With PBE0@PBE, we obtain for neutral Al_La in LaAlO₃ (No. 140) (40-atom cell) a computed widest band gap in the vicinity of the Fermi level of 6.438 eV and a computed E_gap (HOMO-LUMO) of 6.438 eV. In the lab, undoped LaAlO3 (amorphous) shows a band gap of 5.6 eV.

With GGA-PBEsol, we obtain for Co substituting for Mn in LiMnPO4 (I-4) (1 in 5) (remark: doubtful) a computed widest band gap in the vicinity of the Fermi level of 0.999 eV and a computed E_gap (HOMO-LUMO) of 0.999 eV.